Calculated properties

Formula & Space group & Case & Method & Density of states within about 0.4 eV of the Fermi level [states/eV per atom] \\
\hline
Pt & Fm-3m & neutral Pt vacancy, 27-atom cell & WC & 1.473 \\